DFT results

HSE06 run on C₁₀H₁₀K₂O₈S₂ (space group P2₁/c) finished: calculated direct gap Eg^dir = 3.63 eV, calculated fundamental gap including spin–orbit effects = 3.63 eV
HSE06 run on beta-CaP₂O₆ finished: calculated direct gap Eg^dir = 7.59 eV, calculated fundamental gap including spin–orbit effects = 7.56 eV
HSE06 run on Ca2CrO4(IO3)2·H2O (space group P21/c) finished: calculated direct gap Eg^dir = 4.26 eV, calculated fundamental gap including spin–orbit effects = 4.26 eV, calculated direct band gap with SOC = 4.26 eV
GW (G0W0 from r2SCAN) run on Mg5ZnO6 (space group C2/m) finished: calculated direct gap Eg^dir = 7.17 eV, QP weight at the VBM = 0.80, quasiparticle residue at the bottom of the conduction band = 0.85, calculated fundamental gap including spin–orbit effects = 6.73 eV, calculated direct band gap with SOC = 7.17 eV